At the scalar-relativistic PBE0 level, an isolated system of one neutral fluorine atom and one neutral tungsten atom (lowest potential curve found, separated-atom asymptote set to zero) (remark: not checked against measurements; lacks spin-orbit coupling, which matters here) shows an interaction energy (1.4 Å apart) of 1.890 eV, an interaction energy (1.5 Å apart) of -1.513 eV and an interaction energy (1.6 Å apart) of -3.383 eV.
According to r2SCAN+rVV10, polar orthorhombic (space group No. 29) Hf0.5Zr0.5O2 co-substituted with Al (3.12% of cation sites) and Y (3.12% of cation sites) plus compensating O-site vacancies (1.56% of O sites) (unstressed, one Hf15Zr15AlYO63 SQS, uniform polarization inversion, SA-type oxygen displacement across the cation planes, Pbcm structure on the path) has a mean travel of the anions relative to the cations of 0.746 Å and an effective charge of an anion over its travel of -2.01 e.
At the optB88-vdW//rev-vdW-DF2 level, adsorbed cyclo-CH(CH2CH3)CH2CH2CH2CH2 on the (0001) surface of cobalt (remark: the same calculation in rev-vdW-DF2 missed its lab check) shows an adsorption energy (negative if bound) of -0.85 eV and a formation energy (against CH4(g) and H2(g)) of 3.80 eV.
At the DFT-LDA level, layered hexagonal (held flat) GaN with La on 16.7% of the cation sites (clamped to the wurtzite phase's (0001) plane at +3% biaxial strain, one quasi-random Ga40La8N48 cell) (remark: not checked against measurements) shows an energy relative to the wurtzite film of 353.9 meV per formula unit.
According to transition-state theory on HSE06-D3(BJ)//r2SCAN+rVV10, the reaction O-H* + HfCl4 → O-HfCl3* + HCl at a full inhibitor layer of aniline (bound by aniline + OH* → C6H6N* + H2O; 4.2 per nm²), less one molecule per cell, on amorphous HfO2 with 6.7 OH per nm² (1.19 nm² cell, gas at 10 Pa) (remark: not checked against measurements; from a constrained structure, not a true saddle; one patch of a glass that a learned potential made; the top may be a constrained point on the way into the layer; with estimated vibrations) has a log10 of the net rate per site in s⁻¹, ignoring competing reactions (150 °C) of 4.0, a log10 of the net rate per site in s⁻¹, ignoring competing reactions (250 °C) of 3.3 and a log10 of the net rate per site in s⁻¹, ignoring competing reactions (350 °C) of 2.7.
According to a mean-field microkinetic model on optB88-vdW//rev-vdW-DF2 (worse than guessing on published processes), a thermal ALD recipe for IrSi (pulse order: IrH(PF3)4, Si2Cl6, H2) on IrSi(011) with Si surface termination (b < a < c cell) (doses: 10 Pa for 2 s then 100 Pa for 10 s then 100 Pa for 10 s, with 5 s purges) (remark: this model missed its lab check; growth from the precursor alone may be false; some by-products' volatility is assumed; saturation is unsure, as dense layers rebuild the surface; no growth of IrSi, with solid IrP2 favoured; that may be false, as this functional puts deposition too far uphill) has a net Ir growth per cycle (100 °C) of 0.00 atoms/nm², a net Si growth per cycle (100 °C) of 0.00 atoms/nm², a net Ir growth per cycle (200 °C) of 0.00 atoms/nm² and a net Si growth per cycle (200 °C) of 0.00 atoms/nm².
According to ωB97M-V/C-PCM//B3LYP-D4 with no outer waters and a literature proton hydration energy, the aqueous equilibrium [GeCl3(OH)2]⁻ + Cl⁻ + H⁺ ⇌ [GeCl4(OH)(H2O)]⁻ (remark: not checked against measurements, and ωB97M-V/SMD's mean absolute error on binding constants is 8.1 log units) has a log10 of the equilibrium constant at 25 °C of -6.5.
At the RPBE//rev-vdW-DF2 level, decomposition of adsorbed CH3C(CH)(O)O to adsorbed CH3C(O)O and adsorbed CH on the Ru(10-11) surface (remark: not checked against measurements) shows a reaction energy (each species adsorbed separately) of -1.84 eV.
At the r2SCAN meta-GGA level, LiNbO3 [R3c, #161] (LiNbO3-type crystal, [01-1-1] shear loading on (01-12), cell otherwise free to relax) shows a distance between the Li-O neighbours that the load stretches most (at 14% shear strain) of 2.419 Å, a distance between the Li-O neighbours that the load stretches most (at 15.8% shear strain) of 2.553 Å and a distance between the Li-O neighbours that the load stretches most (at 16.6% shear strain) of 2.627 Å.
At the ωB97X-D3(BJ) level, the oxidative addition reaction IrCl(CO)2 + H2 → IrH2Cl(CO)2 in the gas phase shows a H-H distance (broken bond, in the product) of 1.74 Å, a H-H Mayer bond order (broken bond, in the product) of 0.08, a Ir-H distance (new bond in the product) of 1.56 Å, a Ir-H Mayer bond order (new bond in the product) of 0.86 and a Hirshfeld charge on the Ir in the product of 0.06 e.
At the PBE0-D3(BJ) level, the gas-phase reaction ZnI2 + H2S → ZnI(SH) + HI (remark: not checked against measurements) shows a reaction enthalpy at 298 K of 55.6 kJ/mol and a reaction entropy at 298 K and 1 bar of 13 J/(mol K).
According to r2SCAN+rVV10, tricarbonyl(2,3-dimethylbutadiene)ruthenium adsorbed on a full inhibitor layer of butanal (bound by butanal → C4H7O* + ½ H2; 5.6 per nm²), less one molecule per cell, on pristine TiN(100) (1.78 nm² periodic slab model) (remark: not checked against measurements; its electronic state is in doubt) has a molecular adsorption energy (negative if bound) of -0.63 eV.
At the LC-ωPBE-D3(BJ)/SMD//B3LYP-D4 level, the reaction Si(OH)3-OSn(OH)3 + H3PO4 (aqueous Si–O cleavage, Sn silicate cluster model) (3 added explicit waters, c(etchant) = 1 mol/L, associative path instead of the lowest path located) (remark: this method missed its lab check; the metal has fewer neighbors than in many solids, so may react far more easily than its film; the metal may hold too few waters; forms with a further bridge, which can be much lower, were left out) shows a Gibbs energy barrier at 25 °C (largest rise from the reactants or any minimum reached first) of 50.7 kJ/mol.
According to r2SCAN on HSE06 geometries, an aluminum vacancy (V_Al) in theta-Al2O3 (charge -1, spin 1, on the Al site with 4 O at a mean 1.77 Å, about C2h symmetry, nucleus: Al with 4 O at 1.73 to 1.80 Å, 3.2 Å from the atom with the most spin, mean of 2 alike) has a net spin on the atom (in its Voronoi cell) of -0.001 electrons.
At the harmonic transition-state theory on rev-vdW-DF2 level, CH2CCCCH2* → CH2CC* + CH2C* on the Sc/Si-terminated ScSi(010) surface (lattice parameters c < a < b) (remark: this method missed its lab check on barriers) shows a log10 of the forward rate constant in s⁻¹ (200 °C) of -0.5, a log10 of the forward rate constant in s⁻¹ (300 °C) of 1.8, a log10 of the forward rate constant in s⁻¹ (400 °C) of 3.5, a log10 of the backward rate constant in s⁻¹ (300 °C, per site at unit coverages) of 4.1 and a log10 of the reaction probability per collision from the gas (300 °C) of 0.0.
At the r2SCAN-D4//ωB97X-D3(BJ) level, the gas-phase ion-pair formation e⁻ + SiMe2(OMe) → SiMe2⁺ + OCH3⁻ + e⁻ (remark: not checked against measurements) shows a thermochemical threshold energy at 0 K of 9.94 eV.
According to RPBE//rev-vdW-DF2, cleavage of hydrogen from surface-bound CHCHCHC, with CHCHCC and H both staying adsorbed, on CoSi2(111) terminated by silicon (remark: not checked against measurements) has a reaction energy (each species adsorbed separately) of 0.63 eV.
According to r2SCAN on r2SCAN+rVV10 geometries, a C atom (in C4H10AlO; bonded to 3 H and C; one of 2 alike) of the adsorbed product of the step N-H* + AlMe2(OiPr) → N-AlMe(OiPr)* + CH4 on (0001)-oriented β-Si3N4 with surface concentrations of 6.0 × 10¹⁴ NH2/cm² and 6.0 × 10¹⁴ NH/cm² (0.67 nm⁻² coverage) (remark: the product may have lower forms) has a Bader charge of C (ground state) of -0.05 e, a Bader charge of C (with the core hole, counting its charge) of -1.12 e, an adsorbate's gain of Bader electrons with the core hole (which overstates the charge transfer) of 0.10 and a range of the initial-state C 1s shifts over the like atoms (highest less lowest) of 0.06 eV.
At the RPBE ΔSCF on r2SCAN+rVV10 geometries level, an F atom (bonded to Ti of the surface; one of 3 alike) of reacted hexafluorobutadiene (split into C4F3 (on Si and Ti) and 3 × F (on Ti)) on bare C54-TiSi2(001) (coverage 0.64 per nm²) (remark: its lab check passed, but had no case like this; the thin slab distorts; the surface is metastable, as it has a lower form; other products may be lower) shows a core-level F 1s binding energy (from the Fermi level, calibrated to one measured line) of 683.50 eV.
At the r2SCAN-D4/SMD//B3LYP-D4 level, the aqueous cleavage of the In-Sb bond of InCl2(H2O)-SbH2 (a cluster model of InSb) by HCl (3 further explicit waters, etchant at 1 mol/L, its parts already together, a path on which the metal first binds the new group) (remark: this method missed its lab check; the metal has fewer neighbors than in many solids, so may react far more easily than its film; the metal may hold too few waters; ωB97M-V's barriers on metals are below measured ones) shows a Gibbs energy barrier at 25 °C (largest rise from the reactants or any minimum reached first) of 78.2 kJ/mol and a log10 of the Eyring rate per bond in s⁻¹ (25 °C, 1 mol/L of preassociated etchant) of -0.9.
At the r2SCAN meta-GGA level, InGaZnO4 (R3m) containing 1.4×10²¹ cm⁻³ of Be_Zn defects (11.1% of Zn sites) (crystal with Ga and Zn in separate layers, periodic array of neutral dopants, at the undoped r2SCAN lattice, site symmetry m) (remark: not checked against measurements; the cell's shape limits the site symmetry) shows a mean nearest-neighbor distance of Be of 1.741 Å, a shortest nearest-neighbor distance of Be of 1.716 Å, a longest nearest-neighbor distance of Be of 1.753 Å, a displacement of Be from the lattice site of 0.06 Å and a mean nearest-neighbor distance of the replaced atom in the undoped host of 1.987 Å.
According to PBE0-D3(BJ) on r2SCAN+rVV10 geometries, one Xe atom in hydrogenated silicon nitride glass (SiN:H, H atomic fraction 20%) represented by Si44N62H26 (lowest-energy interstitial site of one cell, centre 2.13 Å from the nearest pristine host atom, shortest contact with the host Xe···H 2.40 Å) (remark: not checked against measurements; the glass is a bond-switching model) has a solution energy (from the free gas, negative if bound) of 1.03 eV.
At the r2SCAN with semicore states level, a Zn atom (bonded to 3 O at 1.87 to 1.91 Å) in a-InGaZnO4 at a low density of 4.75 g/cm³ (pristine structure from quench run 2) (remark: such values missed their lab check; a learned potential made the glass) shows a quadrupole coupling C_Q of ⁶⁷Zn of 58.4 MHz.
According to ωB97M-V//ωB97X-D3(BJ), gaseous GeMeEt (name: ethyl(methyl)germanium) has a Ge 4p share of the extra electron's orbital in the relaxed anion of 94 %, a H 1s share of the extra electron's orbital in the relaxed anion of 5 % and a root-mean-square radius of the extra electron's orbital in the relaxed anion of 2.1 Å.
According to HSE06 ΔSCF on r2SCAN geometries, an arsenic dopant on a nitrogen site neighboring interstitial gallium (As_N–Ga_i) in wurtzite GaN (charge +1, atom: As with 5 Ga at 2.30 to 2.43 Å, part of the defect) (remark: such values missed their lab check) has a core-level As 3d binding-energy shift (relative to As on Ga's site at charge +2) of -4.22 eV.
At the ωB97M-V/SMD//B3LYP-D4 with no outer waters level, Al(C2H3O3)(H2O)4²⁺ (aq) (octahedral, singlet, ligand bound by 1 alcohol OH and 1 carboxyl O, protonated at coordinated alcohol O; ligand, in any protonation state: glycolate) shows an intrinsic atomic orbital charge on Al of 1.55 e, an intrinsic atomic orbital charge on the glycolate ligand of -0.46 e, a mean intrinsic atomic orbital charge per water ligand of 0.23 e and an intrinsic atomic orbital charge on the most positive H of 0.463 e.
According to transition-state theory on optB88-vdW//r2SCAN+rVV10, the reaction O-H* + Ru(acac)2(CO)2 → O-Ru(acac)(CO)2* + Hacac (Ru(acac)2(CO)2 = bis(acetylacetonato)dicarbonylruthenium) at a full inhibitor layer of bis(dimethylamino)dimethylsilane (bound by SiMe2(NMe2)2 + H* → SiC4H12N* + C2H7N; 0.7 per nm²) on methyl-functionalized amorphous SiO2 (model of SiOCH) with 2.8 Si-CH3/nm² and 1.4 OH/nm² (lateral cell area 1.45 nm², under 10 Pa of gas) (remark: not checked against measurements; from a constrained structure, not a true saddle; one patch of a glass that a learned potential made; the slab may have a lower form; with estimated vibrations) has a Arrhenius activation energy of the reaction from the adsorbed state (250 °C) of 1.32 eV, a log10 of the rate constant of the reaction from the adsorbed state in s⁻¹ (250 °C) of -1.0, a log10 of the reverse rate constant in s⁻¹ (250 °C) of 10.4 and a log10 of the reaction probability per collision (250 °C) of -14.2.
According to PBE0-D3(BJ), gaseous LaI3 has a dipole moment of 0.84 D, a HOMO energy of -7.72 eV, a calculated HOMO-LUMO gap of 4.89 eV, a zero-point energy of 3.6 kJ/mol, a standard entropy at 298 K of 403 J/(mol K) and a harmonic wavenumber of the strongest infrared band of 198 cm-1.
According to transition-state theory on HSE06-D3(BJ)//r2SCAN+rVV10, HfCl4 adsorbed on a full inhibitor layer of bis(dimethylamino)dimethylsilane (bound by SiMe2(NMe2)2 + H* → SiC4H12N* + C2H7N; 2.0 per nm²) on a-TiO2 with an OH site density of 4.1 sites/nm² (lateral cell area 1.46 nm², under 10 Pa of gas) (remark: not checked against measurements; one patch of a glass that a learned potential made; with estimated vibrations) has a log10 of the equilibrium fractional coverage by the intact molecule, ignoring reactions (250 °C) of -0.2.
At the r2SCAN meta-GGA level, a carbon dopant on a silicon site (C_Si) in Mo5Si3 [I4/mcm, #140] (Si site with multiplicity 4 and Wyckoff letter a) (remark: not checked against measurements) shows a formation energy relative to that of C's most stable site (extreme Mo-rich limit, where a native defect costs no energy) of 0.18 eV, a formation energy relative to that of C's most stable site (extreme Si-rich limit, where a native defect costs no energy) of 1.10 eV and a formation energy relative to that of C's most stable site (chemical potentials midway between their two extremes) of 0.21 eV.
At the ωB97X-D3(BJ) level, gaseous GeMe2(NH2)2 (name: diaminodimethylgermane) shows a zero-point energy of 3.402 eV.
At the PBEsol ΔSCF on r2SCAN+rVV10 geometries level, a surface Si atom (bonded to 3 Si, and to C of the adsorbate; 1.8 Å below the adsorbate-free surface's top heavy atom) beside intact adsorbed 1,3-dimethylimidazol-2-ylidene on Si(100)-(2×1), with one Cl on each dimer atom (coverage 0.85 per nm²) (remark: a bond of the surface opens) shows a core-level Si 2p3/2 binding energy (from the vacuum level of the adsorbate-free surface, calibrated to one measured line) of 105.62 eV and a core-level Si 2p3/2 binding-energy shift (relative to the substrate's own line) of 0.61 eV.